Crystal & Symmetry & System & Method & Remark & Result \\
\hline
tetragonal SnCdSe2 & P4/mmm & lattice fixed to that of PbSnSe2 & DFT-r2SCAN & - & min. optical phonon freq. at Γ (imag. as negative) -76.55 cm^-1 \\
tetragonal Al3Rh2Ti & P4/mmm & (001)-plane biaxial strain: +0.75% & PET-OMat-S (machine-learned potential) & - & atomic volume 14.6 A^3/atom \\
LaAuZn2 & R3m & - & DFT-r2SCAN & - & atomic volume 21.8 A^3/atom \\
rhombohedral Zn3Cd2SSe4 & R3m & (11-20)-plane biaxial strain: -1.5% & Stillinger-Weber (force field) & without LO-TO splitting & maximum zone-center phonon frequency (no LO-TO splitting) 430 cm^-1 \\
LaPt3Al2 & P6/mmm & +4.5% shear strain between [0001] and [11-20] & DFT-r2SCAN & without LO-TO splitting & maximum zone-center phonon frequency (no LO-TO splitting) 378 cm^-1 \\
rhombohedral As4Se3 (tetraarsenic triselenide) & R-3m & +0.75% uniaxial deformation along [1-100] & rev-vdW-DF2 & without LO-TO splitting & maximum zone-center phonon frequency (no LO-TO splitting) 259 cm^-1 \\
trigonal Au3RbTe2 & P-3m1 & - & DFT-PBEsol & - & CBM effective mass 0.62 m_0 \\
orthorhombic Ca2SrNa3AsSb2 & Amm2 & - & PBEsol+D3(BJ) & - & directionally averaged hole effective mass (harmonic mean) 0.249 m_0; formation energy referenced to the P-62m phases of Na3Sr3AsSb2 and Na3Ca3AsSb2 1.046 meV/atom \\